Computed values

HSE06 ΔSCF run on non-crystalline Al₂O₃ layer over a non-crystalline InGaZn₄O₇ underlayer, O atom (bonded to 2 Al at 1.73 Å and 1 Zn at 1.94 Å; bonded to the added Zn; 3.7 Å into the amorphous Al2O3 from the interface) at Zn on Al's site (charge -1; 5.2 Å into the amorphous Al2O3 from the interface) in a stack (remark: atoms' shifts narrowly missed their lab check; one small model of the interface) finished: core-level O 1s binding-energy shift (relative to the mean line inside the amorphous Al2O3 without the defect) = -0.70 eV
HSE06 ΔSCF on r²SCAN geometries run on amorphous In-Ga-Zn oxide (In:Ga:Zn = 2:1:2), O atom (neighbours Zn at 1.95 Å (which has 5 O), Ga at 1.95 Å (5 O), In at 2.06 Å (6 O); 2.4 Å from the defect) at interstitial H (charge -1; as H on metal; nearest metals Ga at 1.7 Å, In at 1.8 Å, Zn at 3.0 Å, In at 3.0 Å and Zn at 3.1 Å) (remark: not checked against measurements; a learned potential made the glass; usually not the lowest form at this charge; includes a lasting rearrangement of the glass; without the cell's charged background, about 0.2 eV higher per unit of positive charge) finished: core-level O 1s binding-energy shift (relative to its element's mean in the defect-free film) = -0.66 eV
r²SCAN ΔSCF run on amorphous In-Ga-Zn oxide (In:Ga:Zn = 3:2:1), O atom (of those within 4 Å) whose 1s level changes most at an O vacancy holding two H (charge 0) (remark: not checked against measurements; a learned potential made the glass; some sites include a lasting rearrangement of the glass) finished: core-level O 1s binding-energy shift (relative to its element's mean in the defect-free film, mean over 8 sites) = -0.09 eV, core-level O 1s binding-energy shift (relative to its element's mean in the defect-free film, lowest of 8 sites) = -0.87 eV, core-level O 1s binding-energy shift (relative to its element's mean in the defect-free film, highest of 8 sites) = 1.00 eV, scatter (1σ) of the core-level O 1s binding-energy shift (over 8 sites) = 0.60 eV
HSE06 ΔSCF on r²SCAN geometries run on monoclinic HfO₂, Si-W pair (Si_Hf–W_Hf), charge +2, atom: O with 1 W at 1.87 Å and 2 Hf at 2.30 to 2.35 Å, 1.9 Å from the defect (remark: such values missed their lab check) finished: core-level O 1s binding-energy shift (relative to the same site in the perfect crystal) = 0.43 eV, core-level O 1s binding-energy shift (relative to the mean over O's sites in the perfect crystal) = 0.69 eV
HSE06 ΔSCF on r²SCAN+rVV10 geometries run on fluorinated wurtzite ZnO(101̄0) slab, 11.9 F per nm², O atom (in C5HF6O2; bonded to C, and to 2 Zn of the surface) of reacted hexafluoroacetylacetone (enol) (split into C5HF6O2 (on Zn) and H (on O)), areal coverage of 0.75 per square nanometer (remark: not checked against measurements; the surface is metastable, as it has a lower form; other products may be lower) finished: core-level O 1s binding-energy shift (relative to O bonded to C in gaseous Hhfac) = -0.23 eV
HSE06 ΔSCF on r²SCAN+rVV10 geometries run on clean (111) facet of bixbyite-structured In₂O₃, O atom (bonded to O and In of the surface) of adsorbed atomic O, areal coverage of 0.56 per square nanometer (remark: not checked against measurements; a bond of the surface opens) finished: core-level O 1s binding-energy shift (relative to O bonded to 2 H in gaseous H2O) = -4.22 eV
PBEsol ΔSCF on r²SCAN+rVV10 geometries run on Si(100)-(2×1), with one NH2 and one H on each dimer, and every NH2 on the same side of the row, O atom (in C5H2F6O2; bonded to C, and to Si of the surface; accepting an H bond from O) of reacted hexafluoroacetylacetone (enol) (inserted into a surface Si-Si bond), coverage 0.85 per nm² (remark: not checked against measurements; other products may be lower) finished: core-level O 1s binding-energy shift (relative to O bonded to C in gaseous Hhfac) = -2.50 eV
r²SCAN ΔSCF on HSE06 geometries run on non-crystalline ZrO₂ layer over a non-crystalline Al₂O₃ underlayer, O atom (bonded to 3 Zr at 2.04 to 2.21 Å; 2.0 Å from the defect's centre; 1.0 Å into the amorphous ZrO2 from the interface) at an O vacancy (charge +1; spin moment 1 μB; 1.8 Å into the amorphous ZrO2 from the interface) in a stack (remark: atoms' shifts narrowly missed their lab check; one small model of the interface; the mean of any spin-split line) finished: core-level O 1s binding-energy shift (relative to the same atom without the defect) = 0.49 eV
r²SCAN ΔSCF run on a-In–Ga–Zn–O with cation ratio In:Ga:Zn = 1:4:1, O atom (neighbours Ga at 1.84 Å (which has 4 O), Ga at 1.87 Å (5 O), In at 2.19 Å (5 O)), defect-free, melt-quenched sample 4 (remark: not checked against measurements; a learned potential made the glass) finished: core-level O 1s binding-energy shift (relative to its element's mean in the defect-free film) = 0.06 eV
r²SCAN ΔSCF run on amorphous In-Ga oxide (In:Ga = 3:1), O atom (neighbours In at 2.14 Å (which has 4 O), In at 2.21 Å (6 O), In at 2.27 Å (5 O), In at 2.27 Å (6 O); 2.16 Å from the defect) at an O vacancy (charge +2; the missing O was bonded to 3 In and 1 Ga; nearest metals In at 2.1 Å, In at 2.2 Å, In at 2.6 Å, Ga at 2.6 Å and In at 3.6 Å) (remark: not checked against measurements; a learned potential made the glass; without the cell's charged background, about 0.2 eV higher per unit of positive charge) finished: core-level O 1s binding-energy shift (relative to its element's mean in the defect-free film) = 0.57 eV
HSE06 ΔSCF on r²SCAN geometries run on a-In–Ga–Zn–O with cation ratio In:Ga:Zn = 2:3:1, O atom (neighbours Ga at 1.82 Å (which has 4 O), Ga at 1.84 Å (4 O), Zn at 2.09 Å (5 O)), defect-free, melt-quenched sample 5 (remark: not checked against measurements; a learned potential made the glass) finished: core-level O 1s binding-energy shift (relative to its element's mean in the defect-free film) = 0.12 eV
PBEsol ΔSCF on r²SCAN+rVV10 geometries run on hydroxylated hexagonal La₂O₃(0001) with a surface OH concentration of 10.0 × 10¹⁴ cm⁻², surface O atom (bonded to 3 La, and to Al of the adsorbate; 0.3 Å below the adsorbate-free surface's top heavy atom) beside the adsorbed product of the step O-H* + AlMe3 → O-AlMe2* + CH4, areal coverage of 0.83 per square nanometer (remark: its lab check passed, but had no case like this; one of several forms of this termination; the surface is metastable, as it has a lower form; the substrate's O line converged slowly; the product may have lower forms; a little less sure, as it converged slowly) finished: core-level O 1s binding-energy shift (relative to the substrate's own line) = 0.41 eV
HSE06 ΔSCF on r²SCAN geometries run on indium gallium oxide (amorphous, 2 In per 1 Ga), O atom (of those within 4 Å) whose 1s level changes most at an O vacancy holding two H (charge 0) (remark: not checked against measurements; a learned potential made the glass; some sites aren't minima in HSE06; some sites include a lasting rearrangement of the glass) finished: core-level O 1s binding-energy shift (relative to its element's mean in the defect-free film, mean over 8 sites) = -0.09 eV, core-level O 1s binding-energy shift (relative to its element's mean in the defect-free film, lowest of 8 sites) = -0.86 eV, core-level O 1s binding-energy shift (relative to its element's mean in the defect-free film, highest of 8 sites) = 0.43 eV, scatter (1σ) of the core-level O 1s binding-energy shift (over 8 sites) = 0.38 eV
HSE06 ΔSCF on r²SCAN geometries run on amorphous In-Ga-Zn oxide (In:Ga:Zn = 2:1:3), O atom (neighbours Ga at 1.84 Å (which has 4 O), In at 2.11 Å (5 O), In at 2.17 Å (5 O); 2.37 Å from the defect) at an O vacancy holding one H (charge +1; as H on metal; the missing O was bonded to 1 In, 1 Ga and 2 Zn; nearest metals Zn at 1.8 Å, Zn at 1.9 Å, In at 2.2 Å, Ga at 2.3 Å and Zn at 3.4 Å) (remark: not checked against measurements; a learned potential made the glass; without the cell's charged background, about 0.2 eV higher per unit of positive charge) finished: core-level O 1s binding-energy shift (relative to its element's mean in the defect-free film) = 0.38 eV
RPBE ΔSCF on r²SCAN+rVV10 geometries run on uncovered (0001) face of cobalt, O atom (in ClMoO2; bonded to Mo, and to 2 Co of the surface) of the adsorbed product of the step MoO2Cl2 → MoO2Cl* + Cl*, areal coverage of 1.19 per square nanometer (remark: not checked against measurements; the product may have lower forms) finished: core-level O 1s binding-energy shift (relative to O bonded to Mo in gaseous MoO2Cl2, after adding the adsorbate-free surface's work function) = -3.03 eV
RPBE ΔSCF on r²SCAN+rVV10 geometries run on uncovered (110) face of tantalum, O atom (in C5MoO5; bonded to C, and to 3 Ta of the surface; one of 3 alike) of the adsorbed product of the step Mo(CO)6 → Mo(CO)5* + CO*, areal coverage of 0.81 per square nanometer (remark: not checked against measurements; the product may have lower forms) finished: core-level O 1s binding-energy shift (relative to O bonded to C in gaseous hexacarbonylmolybdenum, after adding the adsorbate-free surface's work function) = -2.79 eV
PBEsol ΔSCF on r²SCAN+rVV10 geometries run on NH/TiN(111) (1 ML, bulk-continuation N sites), O atom (bonded to Ru, and to Ti of the surface; one of 2 alike) of intact adsorbed RuO4, areal coverage of 1.08 per square nanometer (remark: not checked against measurements; an idealized termination; a bond of the surface opens) finished: core-level O 1s binding-energy shift (relative to O bonded to Ru in gaseous RuO4, after adding the adsorbate-free surface's work function) = -7.02 eV
HSE06 ΔSCF run on Al2O3 on 4H-SiC(0001), O atom (bonded to 1 C at 1.44 Å and 1 Al at 1.75 Å with an angle of 138°; 2.4 Å from the defect's centre; 0.5 Å into the amorphous Al2O3 from the interface at the C face (000-1) of 4H-SiC) at an O vacancy (charge -1; spin moment 1 μB; 1.8 Å into the amorphous Al2O3 from the interface at the C face (000-1) of 4H-SiC) in a stack (remark: atoms' shifts narrowly missed their lab check; one small model of the interface; the mean of any spin-split line) finished: core-level O 1s binding-energy shift (relative to the same atom without the defect) = -0.34 eV
HSE06 ΔSCF on r²SCAN geometries run on gallium zinc oxide (amorphous, 5 Ga per 1 Zn), O atom (of a hydroxyl; neighbours Ga at 1.84 Å (which has 4 O), Zn at 2.08 Å (4 O); H at 0.981 Å; 0.98 Å from the defect) at interstitial H (charge +1; as a hydroxyl; nearest metals Ga at 2.4 Å, Zn at 2.5 Å, Ga at 3.0 Å, Ga at 3.1 Å and Ga at 3.2 Å) (remark: a learned potential made the glass; without the cell's charged background, about 0.2 eV higher per unit of positive charge) finished: core-level O 1s binding-energy shift (relative to its element's mean in the defect-free film) = 1.69 eV
HSE06 ΔSCF run on amorphous Al2O3 on amorphous SiO2, O atom (bonded to 3 Al at 1.78 to 1.83 Å; 2.5 Å from the defect's centre; 0.6 Å into the amorphous Al2O3 from the interface) at interstitial H (charge -1; 1.4 Å into the amorphous SiO2 from the interface) in a stack (remark: atoms' shifts narrowly missed their lab check; one small model of the interface) finished: core-level O 1s binding-energy shift (relative to the same atom without the defect) = -0.93 eV
PBEsol ΔSCF on HSE06 geometries run on amorphous HfO2 on amorphous InGa3Zn2O8, O atom (bonded to 1 Ga at 1.98 Å and 3 Hf at 2.19 to 2.35 Å; 2.2 Å from the defect's centre; 1.4 Å into the amorphous HfO2 from the interface) at an O vacancy (charge +2; 2.0 Å into the amorphous HfO2 from the interface) in a stack (remark: atoms' shifts narrowly missed their lab check; one small model of the interface) finished: core-level O 1s binding-energy shift (relative to the mean line inside the amorphous HfO2 without the defect) = 1.06 eV, initial-state part of the O 1s shift (relative to the mean line inside the amorphous HfO2 without the defect) = 1.15 eV, final-state (screening) part of the O 1s shift (relative to the mean line inside the amorphous HfO2 without the defect) = -0.09 eV
r²SCAN ΔSCF on HSE06 geometries run on non-crystalline HfO₂ layer over a non-crystalline In₂O₃ underlayer, O atom (bonded to 4 In at 2.10 to 2.17 Å; 3.0 Å from the defect's centre; 2.4 Å into the amorphous In2O3 from the interface) at an O vacancy with added N (charge -1; at the interface) in a stack (remark: atoms' shifts narrowly missed their lab check; one small model of the interface) finished: core-level O 1s binding-energy shift (relative to the same atom without the defect) = -0.25 eV
PBEsol ΔSCF on HSE06 geometries run on SiO₂ on (110) silicon, O atom (bonded to 2 Si at 1.60 to 1.68 Å with an angle of 124°; 3.2 Å from the defect's centre; 4.3 Å into the amorphous SiO2 from the interface) at a Si dangling bond (backed by two O and one Si) with added O (charge -1; 1.8 Å into the amorphous SiO2 from the interface) in a stack (remark: atoms' shifts narrowly missed their lab check; one small model of the interface) finished: core-level O 1s binding-energy shift (relative to the mean line inside the amorphous SiO2 without the defect) = -1.40 eV, initial-state part of the O 1s shift (relative to the mean line inside the amorphous SiO2 without the defect) = -1.18 eV, final-state (screening) part of the O 1s shift (relative to the mean line inside the amorphous SiO2 without the defect) = -0.22 eV
LAK ΔSCF on r²SCAN geometries run on a-In–Ga–Zn–O with cation ratio In:Ga:Zn = 3:1:1, O atom (neighbours Ga at 1.86 Å (which has 4 O), Ga at 2.09 Å (4 O), In at 2.17 Å (6 O), In at 2.33 Å (6 O); 2.36 Å from the defect) at an O vacancy (charge 0; the missing O was bonded to 1 In and 2 Ga; nearest metals In at 1.5 Å, Ga at 1.6 Å, Ga at 2.4 Å, Zn at 2.7 Å and In at 3.4 Å) (remark: not checked against measurements; a learned potential made the glass) finished: core-level O 1s binding-energy shift (relative to its element's mean in the defect-free film) = 0.53 eV